crystal & system & method & remark & result \\
\hline
amorphous SiO2 with a surface OH density of 4.1 nm⁻² & O atom (in a molecule with no bond to the surface; bonded to H and C; accepting an H bond from O, donating an H bond to O) of intact adsorbed MeOH, at a coverage of 0.69/nm² & PBEsol ΔSCF on r2SCAN+rVV10 geometries & its lab check passed, but had no case like this; one small patch, and a learned potential made the glass; the surface is metastable, as it has a lower form & BE(O 1s) relative to E_vac of the surface prior to adsorption (single-line experimental calibration) 538.79 eV; ΔBE(O 1s) vs. the substrate peak 0.63 eV \\
non-crystalline InGaZnO4 formed by cooling at 3 kelvin per picosecond & Zn atom (bonded to 4 O at 1.94 to 2.09 Å), defect-free, melt-quenched sample 7 & r2SCAN with semicore states & such values missed their lab check; a learned potential made the glass; the sign means little, as η is near 1 & ⁶⁷Zn quadrupole coupling constant (C_Q) 18.4 MHz \\